compound, symmetry, theory, remark, bulk modulus B [GPa]
GaAl₂Pt₃Y₆, C2, PET-OMat-S (machine-learned potential), -, 76
MnCo2Ga3, P4/mmm, HSE06, doubtful, 112